First-principles data

GGA-PBEsol gives rhombohedral Mn2Fe3Pt3 in #166 (fixed Mn2Fe3Co3 cell) a density of states within about 0.2 eV of the Fermi energy of 1.097 states/eV per atom, a spin polarization near the Fermi level of 2.20 % and a largest atomic spin magnetic moment of 1.444 μ_B. HSE gives LaFe2Ga in P63/mmc (spins ferromagnetic) a net spin moment of 1.09 μB/atom.